First-principles data

We ran r2SCAN on CuAcS2 (Pnma) (gap: HSE06, wavelength: 589, thickness: 500) and found that its calculated Kane energy at the minimum direct band gap is 0.18 eV.

When NiMg (Pm-3m) is calculated with r2SCAN, the shear modulus G is 51 GPa and the E is 131 GPa.

When KZnP (P63/mmc) is calculated with GW (G0W0 from HSE06), the calculated band gap is 2.05 eV.

When TcSnBa2O6 (P4/mmm) is calculated with r2SCAN, the mean atomic volume is 13.6 Å³ per atom.

When CdBiSe2Cl (Pnma) is calculated with r2SCAN+D3, the E_f is -0.80 eV per atom.

We ran PBE on Na3SbS4 (I-42m) and found that its E_f is -0.76 eV per atom.

We ran r2SCAN on ScLuO3 (Pnma) and found that its mean atomic volume is 11.9 Å³ per atom.

We ran PBE on MnMgF6 (Fm-3m) and found that its bulk modulus is 76 GPa.

When TiMn3O6 (P1) is calculated with r2SCAN+U, the calculated density is 4.67 g/cm^3 and the E_compound − E_competing phases is 96 meV per atom.

When ThOBr (R-3m) is calculated with r2SCAN+rVV10, the calculated smallest direct bandgap minus fundamental bandgap of an isolated layer is 0.06 eV, the monolayer ionization potential is 3.90 eV, the vacuum level difference across the freestanding monolayer is 0.00 eV, the calculated ΔEg (free-standing 1L − bulk) is 0.09 eV and the isolated-layer net areal moment density m/A is 0 μB per nm².

When MoP2O7 (C2) is calculated with r2SCAN+U, the calculated band gap is 1.51 eV.

When CuBa2TeO6 (I4/mmm) is calculated with r2SCAN+rVV10, the largest local moment is 0.66 μB, the μ0M is 0.00 T and the magnetic energy difference ΔE = E_other − EFM (lowest-energy other order) is -23 meV per magnetic atom.

When K2S (P63/mmc) is calculated with r2SCAN, the E_f is -1.20 eV per atom. Experimentally, K2S (Fm-3m) has a formation enthalpy of -376.56 kJ/mol, or -1.3009 eV/atom (single crystal, 298 K).

We ran r2SCAN+U on FeCoNaF6 (P312) and found that its calculated Eg (direct) is 3.19 eV.

When ZnMg2P2 (P2/m) is calculated with HSE06, the calculated Eg (direct) is 1.64 eV.

When Ga2Te3 (Cc) is calculated with r2SCAN, the mean atomic volume is 32.1 Å³ per atom.